Crystal & Space group & Case & Theory & Remark & ³¹P isotropic hyperfine interaction a_iso [MHz] & Dipolar ³¹P hyperfine coupling T (A∥ = A_iso + 2T) [MHz] \\
\hline
zinc-blende gallium phosphide & F-43m, no. 216 & pair made of Si on the Ga site and a Ga monovacancy, charge 0, spin 1, about Cs symmetry, nucleus: P with 4 Ga at 2.36 to 2.39 Å, 3.85 Å from the atom with the most spin, mean of 2 alike & DD-PBE0 on HSE06 geometries & the isotropic part lacks core polarization & 18.0 & 7.91 \\
ZB indium phosphide & - & Ga on the P site, charge -1, spin 1/2, about C1 symmetry, nucleus: P with 4 In at 2.56 to 2.57 Å, 4.24 Å from the atom with the most spin & PBEsol on HSE06 geometries & the isotropic part lacks core polarization; in a test radical the isotropic part was over 25% off the all-electron value & 56.5 & 18.7 \\